Simulation summary

When Al2GaAs3 in Imm2 is calculated with PBEsol, the volume is 22.9 Å³ per atom.